First-principles data

Q: What does r2SCAN meta-GGA give for monoclinic Zr4CuSi4 in C2/m?
A: The B_0 is 150 GPa.